Calculated properties

Calculations on Mn₃SnO₈ [R-3m] with r2SCAN+U yield an E_hull of 143 meV per atom, a crystal density of 4.79 g/cm^3 and a SOC-corrected formation energy of -1.728 eV per atom.
Calculations on TlHPO3 [P21/c] with r2SCAN shifted to the HSE06 gap yield a n at 589 nm along the indicatrix axis 45° from the crystallographic c axis of 1.85, a real part of the refractive index for E ∥ b at 589 nm of 1.85 and an index of refraction at 40° to the a-axis for a wavelength of 589 nm of 1.86.
With DFT (r2SCAN), we obtain for ZrTi₄N [C2/c] a ρλ along the worst axis of 42.8 ×10⁻¹⁶ Ω m².
Calculations on ZrVAt₆ [P-31m] with r2SCAN+rVV10 yield a shortest V–At bond length of 2.92 Å and a shortest Zr–At bond length of 2.96 Å.
Calculations on CoPdO₄ [Imm2] with r2SCAN+U yield a shortest Co–O bond length of 1.86 Å and a shortest Pd–O bond length of 1.93 Å.
With r2SCAN+rVV10 shifted to the HSE06 gap, we obtain for C₉H₁₁O₃N [P1] an energy at which direct absorption first reaches 1 per micrometre of 4.66 eV, a calculated E_onset − E_g of 0.02 eV, an energy at which direct absorption first reaches 10 per micrometre of 4.73 eV, an absorption coefficient at 589 nm from direct transitions of 0.00 per μm and a η_max of an ideal 0.5 μm thick solar cell (direct transitions only) of 0.0 %.
With DFT (r2SCAN), we obtain for CALGO [I4mm] a cell volume per atom of 11.4 A^3/atom.
With r2SCAN+rVV10, we obtain for VSeS [R-3m] a m(V) of 1.11 μB, a m(Se) of -0.15 μB and a m(S) of -0.08 μB.